First-principles data

Crystal  Symmetry  Functional  Energy of formation [eV/atom]  measured
Tl2WO3F2  Pmm2, #25  r²SCAN  -2.12  -
Li3Pd2ZnGe2  P-4m2, #115  r²SCAN  -0.49  -
RbCu2S2  I4/mmm, #139  r²SCAN  -0.70  -
VNiP  Pnma, #62  r²SCAN  -0.82  -
rubidium perchlorate (RbClO4)  F-43m, #216  HSE  -0.61  RbClO4 (Pnma): formation enthalpy -103.87 kcal/mol, or -0.75071 eV/atom (298 K)
MgAl6Te2  P-4m2  GGA-PBEsol  -0.03  -
Ba4CdSn6  P-6m2, #187  r2SCAN+rVV10  -0.70  -
Ba3Pb5S8  R3m, #160  r2SCAN+rVV10  -1.32  -
NaAsSe2  Cc  r²SCAN  -0.65  -
BiThTe  I4/mmm  GGA-PBEsol  -0.91  -
Mg3Ti5C2O4  R-3m, #166  r²SCAN  -1.99  -
CsSnI3  Cmmm  r²SCAN  -1.05  -
LiPdZnGe  F-43m  r²SCAN  -0.35  -
Nb2Se3  P21/m, #11  r2SCAN+rVV10  -1.02  -
TaSiAs  P4/nmm, #129  r2SCAN+rVV10  -0.57  -
Sc2TcPd  P4/mmm, #123  r²SCAN  -0.58  -
BaBe2Cl6  C2, #5  r²SCAN  -2.06  -
CsMnBr3  P63/mmc  r2SCAN+U+rVV10  -1.64  -
KNaRhH5  Cm, #8  r²SCAN  -0.33  -
ScSI  Pmmn  vdW-DF-cx  -1.70  -
Y2AsTe  P63/mmc, #194  r²SCAN  -1.77  -
KReN2  P63/mmc, #194  r²SCAN  -0.31  -
LaMg2Sb2  P-3m1, #164  r²SCAN  -0.86  -
KInW2O8  P-3m1  r²SCAN  -2.24  -
palladium hydride (PdH)  P63mc, #186  r²SCAN  -0.09  -
Ba5Hf3Sb2O15  Cmcm, #63  r²SCAN  -3.08  -
lithium fluoroborate (LiBF4)  Cmcm, #63  r2SCAN+rVV10  -3.21  LiBF4 (P3121): formation enthalpy -1838.4 kJ/mol (298 K)
TiVOs2  Fm-3m, #225  GGA-PBE  -0.44  -
NaNbO2(OH)2  Pc  GGA-PBEsol  -1.95  -
Ra3Ba  Pm-3m, #221  GGA-PBE  0.01  -
In3AlAs2Te3  Cm, #8  HSE  -0.43  -
Sc2ZrN3  P-3m1  r²SCAN  -2.13  -